DFT results

Task: estimate the r2SCAN+rVV10 on rescaled rev-vdW-DF2 geometries result for substitutional Al at the Mo site 3.1 Å below the Si-terminated (112) surface of tetragonal MoSi2 (remark: the same calculation in rev-vdW-DF2 missed its lab check on pure metals).
Answer: Al_Mo defect formation energy with chemical potentials from solid Al and solid Mo 2.84 eV and solute segregation energy (zero at the corresponding site 5.0 Å deep, negative where this site is more stable) -0.31 eV

Q: What does BEEF-vdW on rescaled rev-vdW-DF2 geometries give for Br in place of one Al atom 2.4 Å below the Al(111) surface (Br relaxes off the site) (remark: the same calculation in rev-vdW-DF2 missed its lab check on pure metals; a whole plane shifted sideways, so it may depend on the slab's size)?
A: The Br-for-Al substitutional energy with μ(Br) = E(HBr, gas) − ½E(H2, gas) and μ(Al) = E(solid Al) per atom is 1.87 eV and the solute segregation energy (zero at the corresponding site 4.7 Å deep, negative where this site is more stable) is -0.41 eV.